Q: What does r2SCAN+rVV10 give for orthorhombic HfGeSn2O8 (Pmm2)?
A: The hole effective mass mh* harmonically averaged over directions is 1.710 m_0.

Task: estimate the DFT-PBE result for tetragonal BiScO3 (P4mm) (under an applied pressure of 8 GPa).
Answer: calculated smallest direct gap 2.274 eV

Q: What does DFT (LDA) give for Mo2SSe3 (P3m1) (-1.5% biaxial strain in the (0001) plane)?
A: The average volume per atom is 18.3 Å³ per atom.

Task: estimate the GW (G0W0@PBE) result for tetragonal BiOCl (P4/nmm) (uniaxial strain ∥ [110]: +4.5%).
Answer: calculated bandgap 3.27 eV
Experiment gives unstrained BiOCl (P4/nmm) a band gap of 3.44 eV.